First-principles data

| Crystal | Space group | Method | Result |
|---|---|---|---|
| CaY2ScBi4 | P2/m | r²SCAN+rVV10 | bulk modulus 54 GPa |
| Ba4RhIr2O10 | Cmc21 | DFT-HSE06 | theoretical energy band gap 1.26 eV |
| C₁₀H₇F₃N₂O₂ | P2₁ | r²SCAN+rVV10 shifted to the HSE06 gap | refractive index n for 589 nm light polarised nearly normal to the b–c plane 1.51; RI at 589 nm (4° from the c axis) 1.68; refractive index n along [010] at λ = 589 nm 1.81 |
| vanadium oxide (V₂O₅) | Pnma | r²SCAN+SOC | SOC-induced valence-band spin splitting 0.00 meV; linear-in-k valence-band spin-splitting parameter 0.00 eV Å; conduction-band spin splitting 0.00 meV; SOC-induced spin-splitting parameter α (conduction band) 0.00 eV Å |
| La₂Hf₂O₅S₂ | I4/mmm | DFT-r2SCAN | mh* (ab plane) 0.53 m_0 |
| Hf-Rh-Zn compound HfRh₄Zn₃ | P4/mmm | DFT-r2SCAN | optical dielectric constant (real part, 633 nm) 6.1; ε″(633 nm) 19 |
| Rh2ZrGe | Cmcm | DFT-r2SCAN | Rh 4d orbital occupancy per atom 8.3; occupied Rh 4d band centre relative to EF -2.62 eV; Zr 4d orbital occupancy per atom 2.9; occupied Zr 4d band centre relative to EF -2.53 eV; Ge 4s orbital occupancy per atom 1.4; occupied Ge 4s band centre relative to EF -9.54 eV |
| Rb3Ce3HfS8 | R-3m | r²SCAN+rVV10 | electron effective mass 0.82 m_0 |
| Ca3Cu4Si4 | Immm | DFT-r2SCAN | plasma frequency ωp 4.46 eV; root mean square (RMS) electron velocity on the Fermi surface 6.04 ×10⁵ m/s; electrical resistivity times electron MFP 15.4 ×10⁻¹⁶ Ω m²; lowest Drude plasma frequency 3.73 eV; plasma frequency along the direction where it is highest 5.00 eV; resistivity scaling figure of merit ρλ for the best axis 12.6 ×10⁻¹⁶ Ω m² |
| lanthanum palladium silicide (La₃Pd₄Si₂) | C2/m | DFT-r2SCAN | C_abs/V of a small sphere in water (400–700 nm) 21 μm²/μm³; C_abs/V of a small sphere in water (700–1350 nm) 5.7 μm²/μm³ |
| barium uranium magnesium arsenide (Ba₂UMg₂As₄) | C2/m | r²SCAN+rVV10 | net magnetic moment μ 0.00 μB/atom |
| Sr-Au-In compound SrAuIn | P-62m | DFT-r2SCAN | theoretical band gap including spin-orbit coupling 0.00 eV |
| manganese rhodium germanide (MnRhGe) | Ima2 | DFT-r2SCAN | average Bader charge of Mn 0.87 e; average Bader charge of Rh -0.69 e; average Bader charge of Ge -0.18 e |
| barium yttrium fluoride (Ba₃Y₂F₁₂) | P4/mbm | DFT-r2SCAN | NN Y–F separation 2.19 Å; NN Ba–F separation 2.66 Å |
| zirconium palladium antimonide (ZrPdSb) | Pnma | DFT-r2SCAN | stiffness coefficient c44 56.1 GPa; stiffness coefficient c55 20.2 GPa; stiffness coefficient c66 31.6 GPa |
| NaBeAsO4 | I-4 | DFT-HSE06 | theoretical smallest valence-to-conduction band separation at the same k-point 6.77 eV; theoretical band gap including spin-orbit coupling 6.48 eV |